Computed values

RuLa₂LiO₆ (space group C2/m, monoclinic), substitutional Mn impurity at the Ru site (MnRu), on 1 of 4 sublattice sites; optB88-vdW (remark: not the ground state); cell spin magnetic moment: 11 μB; maximum spin magnetic moment on a single atom: 2.524 μB
GeAs₂Te₄ (space group R3̄m, rhombohedral), substitutional W impurity at the Ge site (WGe), on 1 of 4 sublattice sites; DFT (LDA) (remark: doubtful: the moment doesn't fit the electron count, so bands are partly filled on this k-mesh); cell spin magnetic moment: 2.594 μB; maximum spin magnetic moment on a single atom: 1.716 μB
2H-MoTe₂, substitutional Li impurity at the Mo site (LiMo), on 1 of 8 sublattice sites; LAK (remark: doubtful: the moment doesn't fit the electron count, so bands are partly filled on this k-mesh); cell spin magnetic moment: 3.624 μB; maximum spin magnetic moment on a single atom: 0.887 μB
ZnGeO₃ (space group Pnma, orthorhombic), substitutional Fe impurity at the Zn site (FeZn), on 1 of 8 sublattice sites; EV93; cell spin magnetic moment: 4.075 μB; maximum spin magnetic moment on a single atom: 3.625 μB
GaTaO4 (space group Pnc2), neutral Ta vacancy, 24-atom cell; DFT (r2SCAN); cell spin magnetic moment: 5 μB; maximum spin magnetic moment on a single atom: 0.962 μB
B-Nb2O5 (space group C2/c), Pb substituting for Nb, 1 in 8; DFT (LDA); cell spin magnetic moment: 0.998 μB; maximum spin magnetic moment on a single atom: 0.397 μB
La2Ti2SiO9 (space group C2/m), V substituting for Ti (site 1 of 2), 1 in 4; DFT (r2SCAN) (remark: doubtful); cell spin magnetic moment: 1 μB
AgCo (space group P3m1, trigonal), substitutional Pb impurity at the Ag site (PbAg) (site 1 of 2), on 1 of 18 sublattice sites; DFT-PBEsol (remark: doubtful); cell spin magnetic moment: 29.86 μB
Zn₆MgO₇ (space group R3m, rhombohedral), neutral Zn-site vacancy (VZn) (site 3 of 6), simulation box of 42 atoms; PBEsol+D3 (remark: doubtful: the moment doesn't fit the electron count, so bands are partly filled on this k-mesh); cell spin magnetic moment: 1.87 μB; maximum spin magnetic moment on a single atom: 0.396 μB
NaMgIrH6 (space group F-43m), Au substituting for Mg, 1 in 4; DFT-PBEsol; cell spin magnetic moment: 1 μB; maximum spin magnetic moment on a single atom: 0.271 μB
2H-AlCuO₂, substitutional Ru impurity at the Al site (RuAl), 25% Ru substitution; r2SCAN+rVV10; cell spin magnetic moment: 1 μB; maximum spin magnetic moment on a single atom: 0.815 μB
In₆P₅As (space group Pmm2, orthorhombic), neutral P-site vacancy (VP) (site 1 of 3), simulation box of 24 atoms; DFT (r2SCAN) (remark: doubtful: the moment doesn't fit the electron count, so bands are partly filled on this k-mesh); cell spin magnetic moment: 0.889 μB; maximum spin magnetic moment on a single atom: 0.090 μB